First-principles data

Within r2SCAN+SOC, La4CS2 in Cmmm is found to have a ΔHf of -1.50 eV atom⁻¹.